Calculated properties

Q: What does r²SCAN give for a Ga atom (bonded to 5 O; 3.32 Å from the defect) at interstitial H (charge -1; as a hydroxyl; nearest metals Zn at 2.6 Å, Ga at 2.6 Å, Ga at 2.7 Å, In at 3.3 Å and In at 3.3 Å) in In-Ga-Zn oxide (amorphous, 1:3:2 metal atomic ratio) (remark: not checked against measurements; a learned potential made the glass; metals trap two of the electrons, and in HSE06 such forms are almost never as stable as charge +1; without the cell's charged background, about 0.2 eV higher per unit of positive charge; with the core hole its sign may differ)?
A: The Ga 1s binding energy shift without final-state effects, relative to the Ga average in the defect-free film is 0.04 eV and the Ga 1s binding energy shift without final-state effects, relative to the same atom in the absence of the defect is 0.24 eV.

Task: estimate the PBE0-D3(BJ)/SMD//B3LYP-D4 result for the aqueous reaction Br2 + Ga(OH)2(SbH2)(H2O) → SbH2Br + GaBr(OH)2(H2O) (undissociated molecules at 1 mol/L in pure water, no explicit solvent) (remark: checked against only a few measurements).
Answer: ΔG of reaction (25 °C) -253.4 kJ mol⁻¹

Q: What does RPBE give for a neutral lattice vacancy in Co in Fm3̄m (ferromagnetic state) (remark: not checked against measurements)?
A: The E_f is 1.70 eV.
Experimentally, Co (fcc, Fm-3m) has a vacancy formation energy of 1.25 eV (polycrystal, 833 to 1333 K, inferred from quenched-in internal friction, attribution to single vacancies uncertain, quenching).

Task: estimate the HSE06-D3(BJ)//r2SCAN+rVV10 result for the reaction O-[C3H9Si]* + MoCl5 → O-MoCl4* + [C3H9Si]Cl at a full inhibitor layer of (dimethylamino)trimethylsilane (bound by SiMe3(NMe2) + H* → SiC3H9* + C2H7N; 2.7 per nm²), less one molecule per cell, on amorphous WO3 with 4.1 OH per nm² (a model of tungsten's native oxide) (1.46 nm² cell) (remark: not checked against measurements; one patch of a glass that a learned potential made).
Answer: reaction energy to the adsorbed products, relative to the separated reactants 0.21 eV

Q: What does r2SCAN+rVV10//rev-vdW-DF2 give for SiH on Si-precovered (17.6 nm⁻²), Si-terminated C54-TiSi₂(111) (periodic surface cell of 1.36 square nanometres) (remark: the same calculation in rev-vdW-DF2 missed its lab check on clean surfaces; the surface itself rearranges; the layer rearranges into a lower form than its reference; an adsorbed state may be short-lived; the layer has a lower arrangement that the search missed; the search may have missed a lower arrangement of the layer)?
A: The E_f (vs. SiH₄(g), H₂(g)) is -0.20 eV and the change in adsorbate binding energy from the clean surface (positive = weakened, negative = strengthened) is -0.14 eV.

Task: estimate the r2SCAN on r2SCAN+rVV10 geometries result for a surface Si atom (bonded to 3 Si, and to Si of the adsorbate; 0.3 Å below the adsorbate-free surface's top heavy atom) beside reacted SiH3(NiPr2) (split into C6H16NSi (on Si) and H (on Si)) on bare (100)-oriented silicon surface with asymmetric dimers in a primitive (2×2) pattern (coverage 0.85 × 10¹⁴ cm⁻²) (remark: other products may be lower).
Answer: ground-state Bader charge of Si 0.02 e and final-state partial charge on Si from Bader analysis, including the charge of the core hole -1.41 e

Q: What does HSE06 on r2SCAN+rVV10 geometries give for a free-standing (111) film of 2 cation layers cut from polar orthorhombic (Pca21) HfO2 (polar axis c, 1×2 cell, with 1 × (O²⁻ added on the positive face and O²⁻ taken off on the negative face) per 90 Å² cell, faces named by its polarization as cut) (remark: not checked against measurements; the film left that phase as it relaxed, and what it became depends on the search; the k-mesh can miss a band edge)?
A: The ionization energy at the positive polar face is 7.47 eV, the ionisation energy I of the surface with negative bound charge is 7.97 eV, the EA of the positively polarized surface is 2.02 eV, the EA (negative polar face) is 2.52 eV and the calculated band gap Eg (counting any surface states) is 5.45 eV.

Q: What does r2SCAN ΔSCF on r2SCAN+rVV10 geometries give for a Si atom (in ClHSi; bonded to H and Cl, and to 2 O of the surface) of the adsorbed product of the step O-H* + O-SiHCl2* → (O)2SiHCl* + HCl (earlier: SiHCl3 binds at O-H and loses Cl as HCl) on amorphous SiO₂ with a surface OH density of 4.1 nm⁻² (coverage 0.69 × 10¹⁴ cm⁻²) (remark: not checked against measurements; one small patch, and a learned potential made the glass; the surface is metastable, as it has a lower form; the product may have lower forms)?
A: The ΔEb(Si 2p3/2) relative to the Si site with bonds to H and 3 Cl in an isolated SiHCl₃ molecule is -0.81 eV, the initial-state part of the Si 2p3/2 shift (relative to Si bonded to H and 3 Cl in gaseous SiHCl3) is -0.40 eV and the final-state (screening) part of the Si 2p3/2 shift (relative to Si bonded to H and 3 Cl in gaseous SiHCl3) is -0.41 eV.

Q: What does HSE06-D3(BJ)//r2SCAN+rVV10 give for the reaction N-H* + N-AlMe2* → (N)2AlMe* + CH4 (later ligand exchange; following N-H* + AlMe3 → N-AlMe2* + CH4; the grafted Al is bonded to one N and one NH2 of the surface) on AlN(101̄0) surface with every top-layer Al capped by one NH₂ and every top-layer N capped by one H (0.93 nm² simulation cell) (remark: not checked against measurements)?
A: The energy of reaction to the separated products is 0.76 eV, the overall reaction energy to separated products, best site found is 0.36 eV, the energy change of reaction up to the adsorbed products is 0.61 eV and the desorption energy of the gas-phase product is 0.15 eV.

Task: estimate the LAK with a full core hole on r2SCAN geometries result for an O atom (neighbours Ga at 1.89 Å (which has 4 O), Zn at 2.08 Å (4 O), In at 2.14 Å (6 O), In at 2.40 Å (6 O)) in In-Ga-Zn oxide (amorphous, 4:1:1 metal atomic ratio) (quenched structure 3, no defects, broadening of 1 eV, energy axis shifted so the ZnO peak matches experiment) (remark: such values missed their lab check; a learned potential made the glass).
Answer: rising-edge energy at 0.25 Mb in the O K-edge absorption spectrum 532.37 eV, centroid energy of the O K-edge absorption spectrum between 528 and 548 eV 538.11 eV, photon energy of the 1st of 2 absorption maxima at the oxygen K edge 534.4 eV and position of the 2nd of 2 oxygen K-edge absorption peaks 540.6 eV

Q: What does scalar-relativistic r2SCAN give for a single gas-phase pair of neutral Pd atoms (lowest unrestricted SCF solution located)?
A: The S² expectation value at an internuclear distance of 0.8 Å is 1.04, the S² expectation value at an internuclear distance of 0.9 Å is 2.02, the S² expectation value at an internuclear distance of 1 Å is 2.02, the S² expectation value at an internuclear distance of 1.1 Å is 6.01, the S² expectation value at an internuclear distance of 1.2 Å is 6.01 and the S² expectation value at an internuclear distance of 1.3 Å is 2.01.

Q: What does r2SCAN+rVV10 give for H₂S on the bare (001) surface of anatase TiO₂ (associative (non-dissociative) adsorption at 0.78 nm⁻²) (remark: the real surface's reconstruction is left out; at best metastable, as a reacted form is lower in r2SCAN+rVV10; a bond of the surface opens)?
A: The shortest bond length between an S atom of the adsorbate and an Ti atom of the surface is 2.61 angstrom and the largest change in d(S–H) from the free to the adsorbed molecule is 0.010 angstrom.

Task: estimate the GGA-PBEsol result for Mg-substituted m-phase HfO₂ (P21/c) with a Mg cation fraction of 3.12% and a compensating O-vacancy fraction of 1.56% (epitaxially strained to the (111) plane of the polar phase at -1% biaxial strain, in its own lowest-energy orientation, single Hf₃₁MgO₆₃ SQS) (remark: not checked against measurements; the monoclinic phase is strongly distorted).
Answer: shortest pseudocubic lattice parameter 5.035 angstrom, middle pseudocubic lattice parameter 5.148 angstrom and length of the longest pseudocubic cell edge 5.354 angstrom

Q: What does HSE06+D3(BJ) give for a Se vacancy with added H near the interface of amorphous HfO2 on monolayer WSe2 (1.6 Å from interface 1 in monolayer WSe₂) (remark: one site in one model; not checked against measurements)?
A: The binding energy (positive if bound) relative to interstitial H 0.3 Å into the monolayer WSe2 (Fermi level at mid-gap of monolayer WSe2) is -0.14 eV and the binding energy (positive if bound) relative to interstitial H 0.3 Å into the monolayer WSe2 (Fermi level at the CBM of monolayer WSe2) is 0.39 eV.

Task: estimate the r2SCAN ΔSCF result for an In atom (with a share of the trapped electrons; neighbours O at 2.11, 2.15 and 2.18 Å; nearest metal In at 2.84 Å; 1.31 Å from the defect) at an O vacancy (charge 0; the missing O was bonded to 3 In and 1 Zn; nearest metals In at 1.3 Å, In at 2.1 Å, Zn at 2.2 Å, In at 2.9 Å and Ga at 3.0 Å) in amorphous form of InGaZnO₄ (remark: not checked against measurements; a learned potential made the glass).
Answer: indium 3d core-level binding energy minus its mean value in the film without defects 0.02 eV

Q: What does a collision-limit estimate on PBE0-D3(BJ) give for the gas-phase reaction MnCp(CO)2(N2) → MnCp(CO)2 + N2 (remark: not checked against measurements; a ground state's spin is unsure)?
A: The log10(k∞,max/s⁻¹) at 200 °C is 8.9, the log10(k∞,max/s⁻¹) at 300 °C is 10.6 and the log10(k∞,max/s⁻¹) at 400 °C is 11.8.